ThNAt in P4/nmm, atomically thin sheet, 3 layers by rVV10 -> hole mass (harmonic mean over directions) 0.337 m_e